- Ni$_{7}$Pd in P$\bar{6}$m2: DFT (r2SCAN) formation energy 0.08 eV per atom
- C$_{8}$H$_{5}$BrO$_{4}$ in P$\bar{1}$: r2SCAN + SOC valence-band spin splitting 0.00 meV, VB spin-splitting coefficient α 0.00 eV Å, energy separation of the spin-split conduction bands 0.00 meV, spin-splitting coefficient α for conduction electrons 0.00 eV Å
- NbSnSb in Fddd: DFT (r2SCAN) ρλ along the worst axis 39.0 ×10⁻¹⁶ Ω m²
- BaCaSiS$_{4}$ in P2$_{1}$/m: r2SCAN+rVV10 electron effective mass at 9° from the c axis 0.49 m₀, electron effective mass at 9° from the normal to the bc plane 1.1 m₀, electron effective mass along the b axis 1.1 m₀